crystal & symmetry & system & functional & enthalpy of dissolution per Cu atom [eV] & dissolution energy of copper at saturation [eV] & change in crystal volume on incorporating a single copper impurity [Å^3] & heat of solution at saturation minus that from the element [eV] \\
\hline
Ta3SiC2 & P63/mmc & dilute Cu solute & r2SCAN & -0.19 & -0.01 & -0.3 & 0.19 \\
IrCo3Mn2Si2 & No. 115 & dilute Cu dopant & r2SCAN & 0.81 & 0.81 & 4.8 & 0.00 \\
Ti5ZrN5 & No. 8 & dilute Cu dopant & r2SCAN & 2.52 & 2.62 & 10.1 & 0.10 \\
ScTaW2C4 & R-3m & dilute Cu solute & r2SCAN & 1.45 & 1.45 & 2.9 & 0.00 \\